Computed values

Q: What does ωB97X-D3(BJ) give for the reactant adduct in the vapor-phase protolysis step Ta(CH3O)5 + HCOOH → Ta(CH3O)4(HCOO) + CH3OH (S = 0)?
A: The H-O distance (bond that the reaction forms) is 1.66 Å and the H-O Mayer bond order (bond that the reaction forms) is 0.10.

Q: What does ωB97X-D3(BJ) give for the transition state of the gas-phase silylation Cu(acac)2 + SiHCl3 → Cu(SiCl3)(acac) + Hacac (doublet path; Hacac: acetylacetone (enol), acac: acetylacetonate)?
A: The H-O distance (forming bond) is 1.31 Å and the H-O Mayer bond order (forming bond) is 0.29.